Al₄Ga₃In (space group Pm) by DFT (LDA) (remark: doubtful: it includes the strain energy of another functional's geometry) → energy of mixing from GaAl and InAl in the Pm structure 22.05 meV/atom
Al₄GaIn₃ (space group Pm) by DFT-PBEsol (remark: doubtful: the cell and its end members may not have kept one structure) → energy of mixing from GaAl and InAl in the Pm structure 9.373 meV/atom